Simulation summary

aqueous-phase [BF(OH)2(H2O)], singlet, tetrahedral structure / B3LYP-D4/C-PCM with 12 explicit outer waters / av. B–F bond distance: 1.418 Å / d_avg(B–OH): 1.439 Å / average B–OH₂ bond length: 1.564 Å / number of hydrogen bonds accepted from the solute by outer-shell water molecules: 4 / number of H-bonds accepted by the solute from the outer waters: 2
aqueous [BOF2(OH)]²⁻, tetrahedral, singlet / B3LYP-D4/C-PCM with 12 explicit outer waters / av. B–F bond distance: 1.484 Å / ⟨r(B–O_oxo)⟩: 1.389 Å / d_avg(B–OH): 1.473 Å / number of hydrogen bonds accepted from the solute by outer-shell water molecules: 1 / number of H-bonds accepted by the solute from the outer waters: 6